Computed values

formula	symmetry	case	functional	result	observed
In2Te3 (diindium tritelluride)	Imm2, No. 44	geometry from r2SCAN plus rVV10 nonlocal correlation	r2SCAN0	calculated E_gap 1.78 eV	In2Te3 (F-43m): band gap 1.2 eV
body-centered orthorhombic beryllium hydride	-	-	SCAN	bulk modulus K 27 GPa	-